Computed values

Task: estimate the HSE06 ΔSCF on r²SCAN+rVV10 geometries result for a surface Ge atom (bonded to 3 Ge, and to Cl of the adsorbate; 0.6 Å below the adsorbate-free surface's top heavy atom; one of 4 alike) beside intact adsorbed MoOCl4 on Ge(100)-p(2×2) (clean, buckled dimers) (adsorbed at a surface density of 0.78 × 10¹⁴ per cm²) (remark: its lab check passed, but had no case like this; a 3p hole stands in for the 3d one; at best metastable, as a reacted form is lower).
Answer: Ge 3d5/2 core-level binding energy (CLBE, from the surface's pre-adsorption vacuum level, aligned to one measured peak) 34.37 eV and ΔBE(Ge 3d5/2) vs. the substrate peak 0.55 eV

Q: What does r²SCAN ΔSCF on r²SCAN+rVV10 geometries give for a Ge atom (in GeI2; bonded to 2 I, and to 2 O of the surface) of the adsorbed product of the step O-H* + O-GeI3* → (O)2GeI2* + HI (earlier: GeI4 binds at O-H and loses I as HI) on OH-terminated amorphous SiO$_2$ (4.1 OH nm⁻²) (adsorbed at a surface density of 0.69 × 10¹⁴ per cm²) (remark: its lab check passed, but had no case like this; one small patch, and a learned potential made the glass; the surface is metastable, as it has a lower form; a 3p hole stands in for the 3d one; the product may have lower forms)?
A: The Ge 3d5/2 core-level binding energy (CLBE, from the surface's pre-adsorption vacuum level, aligned to one measured peak) is 38.27 eV.